Simulation summary

SrPb2F6 (P-3m1) | GGA-PBEsol | static dielectric constant κ: 19.7
cubic Al4ZnMgSe8 (F-43m) | GGA-PBEsol | static dielectric constant κ: 12.5
tetragonal SnZrBa2O6 (P4/mmm) | GGA-PBEsol | static dielectric constant κ: 30.6
monoclinic GaScAlYN4 (Cm) | GGA-PBEsol | static dielectric constant κ: 29.0
rhombohedral RhNaO2 (R-3m) | GGA-PBE | static dielectric constant κ: 10.7
orthorhombic BiAuK2 (Cmcm) | GGA-PBE (remark: doubtful) | static dielectric constant κ: 16.9
cubic ReLiSrBaO6 (F-43m) | GGA-PBE | static dielectric constant κ: 38.9
orthorhombic Bi2Li9Sb (Immm) | GGA-PBEsol (remark: doubtful) | static dielectric constant κ: 23.8
cubic dilithium sulfide | GGA-PBEsol | static dielectric constant κ: 7.5
rhombohedral AlBiLa2O6 (R-3) | GGA-PBE | static dielectric constant κ: 36.9
cubic Cu4I3Cl (P-43m) | GGA-PBEsol (remark: doubtful: differences from other cells or methods may come from unequal k-meshes, smearings or other settings) | static dielectric constant κ: 8.1
ScAlN2 (Cm) | GGA-PBEsol | static dielectric constant κ: 11.2
Sn2SiGe3N8 (Pm) | r²SCAN | static dielectric constant κ: 11.2
rhombohedral In2GaScO6 (R3) | GGA-PBE | static dielectric constant κ: 16.9
caesium silver bismuth bromide double perovskite | GGA-PBEsol | static dielectric constant κ: 15.0
scheelite-type KTcO4 (I41/a) | GGA-PBEsol | static dielectric constant κ: 5.8